When a Ni substitutional on Co (NiCo) in hexagonal TaCo3 in P6_3/mmc (1 in 18) is calculated with SOGGA11 (remark: doubtful: it includes the strain energy of another functional's geometry), the energy of substitution is -0.1 eV.
When a Na substitutional on Ca (NaCa) in rhombohedral Ba2CaBiO6 in R-3 (1 in 4) is calculated with HSE (remark: doubtful: it includes the strain energy of another functional's geometry), the energy of substitution is 5.9 eV.
We ran HSE on an Al substitutional on Si (AlSi) (site 6 of 14) in triclinic ordered Ge0.125Si0.875 in P1 (1 in 28) (remark: doubtful: it includes the strain energy of another functional's geometry) and found that its energy of substitution is 1.1 eV.
When a Co substitutional on Ge (CoGe) in perovskite zinc metagermanate in Pnma (1 in 8) is calculated with r2SCAN+rVV10 (remark: doubtful: the run may have ended in a false, metastable or unconverged electronic or spin state), the energy of substitution is 3.3 eV.
We ran r2SCAN+SOC on a Sb substitutional on Si (SbSi) (site 5 of 7) in rhombohedral ordered Ge0.0625Si0.9375 in R3 (1 in 30) and found that its energy of substitution is 0.7 eV.
We ran r²SCAN on a Ge substitutional on Pb (GePb) (next to 6 S) in rhombohedral MgPb3S2Se2 in R3m (1 in 12) and found that its energy of substitution is 1.1 eV.
We ran HSE on Al substituting for B (site 3 of 4) in Ga2B4As3Sb3 in P3m1 (1 in 12) (remark: doubtful: it includes the strain energy of another functional's geometry) and found that its energy of substitution is 0.1 eV.
We ran GGA-PBEsol on a Hf substitutional on W (HfW) in rhombohedral TaW2Mo2 in R-3m (1 in 14) (remark: doubtful) and found that its energy of substitution is 0.1 eV.
When Sc substituting for Hf in HfPdSi in Pnma (1 in 8) is calculated with GAM, the energy of substitution is 0.7 eV.
When O substituting for N in LaRh2Si2N in I4/mmm (1 in 5) is calculated with SevenNet-l3i5 (machine-learned potential), the energy of substitution is -1.4 eV.
We ran SCAN+rVV10 on an Y substitutional on La (YLa) in hexagonal LaPt2Ag3 in P6/mmm (1 in 6) and found that its energy of substitution is 0.3 eV.
When Pb substituting for Ga (site 3 of 3) in GaAlP2 in C2 (1 in 9) is calculated with SOGGA (remark: doubtful: it includes the strain energy of another functional's geometry), the energy of substitution is 2.2 eV.
When an I substitutional on Te (ITe) (next to 3 Cu and 1 Sn) in monoclinic Cu2SnTe3 in Cm (1 in 15) is calculated with PET-OMat-S (machine-learned potential), the energy of substitution is 0.1 eV.
When Y substituting for Zr in Rb2ZrCl4Br2 in C2/m (1 in 4) is calculated with r²SCAN, the energy of substitution is 1.2 eV.
We ran r2SCAN+rVV10 on a Rh substitutional on Cu (RhCu) in hexagonal CuCNS in P6_3mc (1 in 8) and found that its energy of substitution is 1.9 eV.
We ran r²SCAN on a Sb substitutional on Mn (SbMn) (site 2 of 2) in triclinic MnBi2S4 in P-1 (1 in 4) (remark: not the ground state) and found that its energy of substitution is 2.8 eV.